Computed values

[r2SCAN] MgTh₂O₄Se [#123]: total magnetic moment per atom = 0.00 Bohr magnetons per atom
[r2SCAN] Tm₃Ru [#62] (remark: 4f moments left out): total magnetic moment per atom = 0.00 Bohr magnetons per atom
[r2SCAN] Nb₃GaSi₅ [#63]: total magnetic moment per atom = 0.00 Bohr magnetons per atom
[r2SCAN] double perovskite Sr₂NdSbO₆ (remark: 4f moments left out): total magnetic moment per atom = 0.00 Bohr magnetons per atom
[r2SCAN] Ba7Sr16MgFe16N32 [Pm]: total magnetic moment per atom = 0.00 Bohr magnetons per atom
[r2SCAN] ScCo4B4 [P2/c] (remark: the magnetic order is undecided): total magnetic moment per atom = 0.00 Bohr magnetons per atom
[r2SCAN+rVV10] NaZnN [I4/mmm]: total magnetic moment per atom = 0.00 Bohr magnetons per atom
[r2SCAN+rVV10] NaSiSe₂ [#2]: total magnetic moment per atom = 0.00 Bohr magnetons per atom
[HSEsol] RbPb₂₆Se₂₆F [#225]: total magnetic moment per atom = 0.00 Bohr magnetons per atom
[r2SCAN] Hf₄Ta₃Pb₂C₆ [#164]: total magnetic moment per atom = 0.00 Bohr magnetons per atom
[HSE06] Ca3GeS4 [Pmn21]: total magnetic moment per atom = 0.00 Bohr magnetons per atom
[r2SCAN+rVV10] cubic calcium metagermanate perovskite: total magnetic moment per atom = 0.00 Bohr magnetons per atom
[r2SCAN] Zr2Cu2GeSi [P21/m]: total magnetic moment per atom = 0.00 Bohr magnetons per atom
[r2SCAN+D4] LiZn₂O₂(OH) [#36]: total magnetic moment per atom = 0.00 Bohr magnetons per atom
[r2SCAN] TiGe₃O₆ [#146]: total magnetic moment per atom = 0.00 Bohr magnetons per atom
[r2SCAN] Ba12Ru3O17 [Immm]: total magnetic moment per atom = 0.00 Bohr magnetons per atom
[r2SCAN] Ag2HfTeO6 [P-31c]: total magnetic moment per atom = 0.00 Bohr magnetons per atom
[r2SCAN] Sr₃Nb₂O₇ [#139]: total magnetic moment per atom = 0.00 Bohr magnetons per atom
[r2SCAN+rVV10] BiSc₂O₃F₃ [#157]: total magnetic moment per atom = 0.00 Bohr magnetons per atom
[r2SCAN] LuScC [R-3m] (remark: the magnetic order is undecided): total magnetic moment per atom = 0.03 Bohr magnetons per atom
[r2SCAN+rVV10] silicon disulfide [#15]: total magnetic moment per atom = 0.00 Bohr magnetons per atom
[PBEsol] Ca₈PbCu₇F₃₂ [#65]: total magnetic moment per atom = 0.00 Bohr magnetons per atom
[r2SCAN] NaCrTiO₄ [#11]: total magnetic moment per atom = 0.00 Bohr magnetons per atom
[r2SCAN+rVV10] ordered HfSe₀.₅S₁.₅ [#164]: total magnetic moment per atom = 0.00 Bohr magnetons per atom